First-principles data

When ZnTeO4 (P2/c) is calculated with TASK, the theoretical minimum vertical band gap is 2.659 eV.

We ran WC on WC-type TaC (No. 187) (+2.25% shear strain between [11-20] and [1-100]) and found that its average DOS within approximately ±0.2 eV of the Fermi level is 0.829 states/eV per atom and its average electron speed at the Fermi level is 3.671 10⁵ m/s.

We ran r²SCAN on CuInSTe (No. 24) and found that its theoretical minimum vertical band gap is 0.206 eV.

We ran GGA-PBEsol on V5Mo (P-3m1) (+2.4% biaxial strain in the (0001) plane) and found that its average DOS within approximately ±0.2 eV of the Fermi level is 1.349 states/eV per atom and its average in-plane stress (tensile positive) is 3.678 GPa.

We ran PBEsol+D3(BJ) on CsO2F2 (C2/m) (remark: doubtful: the average over energy may be far from the value at the Fermi level itself, and can even change the other way) and found that its average DOS within approximately ±0.2 eV of the Fermi level is 1.076 states/eV per atom.

We ran rVV10 on TaNbPt2S6Se2 (No. 8) (-4.5% biaxial strain in the (001) plane) and found that its average DOS within approximately ±0.4 eV of the Fermi level is 0.390 states/eV per atom, its strain energy per atom is 29.84 meV/atom and its average in-plane stress (tensile positive) is -5.553 GPa.

We ran GGA-PBEsol on LaAuO3 (Ama2) and found that its mean clamped-ion dielectric constant is 5.735 and its n_avg (long-wavelength limit, mean over directions) is 2.395.

We ran r²SCAN on CsAuClF2 (No. 12) and found that its enthalpy of formation is -1.71 eV/atom.

We ran HSE on NiCoGa2 (No. 123) and found that its enthalpy of formation is -0.25 eV/atom.

When HgCdSSe (No. 186) (on the lattice of HgZnSSe) is calculated with PET-OMat-S (machine-learned potential), the lowest ω_opt(Γ) (< 0 if imaginary) is 12.26 cm^-1.

When YZnGa3 (No. 107) is calculated with GGA-PBEsol, the lowest ω_opt(Γ) (< 0 if imaginary) is 36.96 cm^-1, the phonon-limited in-plane resistivity ρab at 300 K is 20.24 μΩ-cm, the c-axis electron-phonon resistivity at 300 K is 52.33 μΩ-cm, the EPC constant λ is 0.341 and the electron MFP at 300 K is 9.892 nm.

When VMoP2 (No. 26) is calculated with HSE, the cell volume per atom is 13.6 Å3/atom.

We ran r2SCAN+D3(BJ) on montroydite (HgO) (Pnma) (-1% biaxial strain in the (001) plane) and found that its lowest ω_opt(Γ) (< 0 if imaginary) is 35.66 cm^-1.

We ran r²SCAN on Ca2ScBiO6 (No. 148) and found that its directionally averaged hole effective mass (harmonic mean) is 1.393 mₑ, its modulus of rigidity (Hill average) is 70.18 GPa, its Young's modulus (Voigt–Reuss–Hill average) is 178.5 GPa, its elastic stiffness constant C11 is 266.8 GPa and its elastic stiffness constant C12 is 115.2 GPa.

We ran MACE-MPA-0 (machine-learned potential) on CuSnTe2 (R-3m) (remark: without LO-TO splitting) and found that its ω_max(Γ) is 121 cm^-1.

We ran PET-OMat-S (machine-learned potential) on In4Ni4Bi3Sb (No. 215) and found that its modulus of rigidity (Hill average) is 28.63 GPa, its Young's modulus (Voigt–Reuss–Hill average) is 75.95 GPa, its highest Γ-point phonon frequency of the simulation cell is 159.3 cm^-1, its enthalpy of mixing ΔH_mix from the F-43m end members InNiSb and InNiBi is 2.962 meV/atom, its polycrystalline Poisson's ratio ν (Hill average) is 0.326 and its longitudinal sound velocity vl (polycrystalline) is 3.488 km s⁻¹.